Calculated properties

gas-phase H2 activation by MoBr4 through oxidative addition to yield MoH2Br4 was studied in transition-state theory with Eckart tunneling on PBE0-D3(BJ)//ωB97X-D3(BJ) (remark: the same calculation in ωB97M-V missed its lab check on rates; part of the path wasn't followed, so the barrier may be higher; needs a change of spin, so may be far slower; may be far slower at low pressure; a path in another spin may be far faster), where its log10 of the singlet-channel high-pressure limiting rate coefficient in cm³ molecule⁻¹ s⁻¹ at 100 °C equals -35.9, its log10 of the singlet-channel high-pressure limiting rate coefficient in cm³ molecule⁻¹ s⁻¹ at 200 °C equals -30.8, its log10 of the singlet-channel high-pressure limiting rate coefficient in cm³ molecule⁻¹ s⁻¹ at 300 °C equals -27.5 and its log10 of the singlet-channel high-pressure limiting rate coefficient in cm³ molecule⁻¹ s⁻¹ at 400 °C equals -25.1. An ordered monolayer of the thiol C12H26S (R-SH → RS* + H*, R = dodecyl, H* on a surface anion) on bare wurtzite ZnO(10-10) (4.47 molecules per nm², 3 per cell) was studied in rev-vdW-DF2 (remark: this kind of calculation missed its lab check; such tilts were far too large), where its avg. tail tilt vs. surface normal equals 39.3 deg.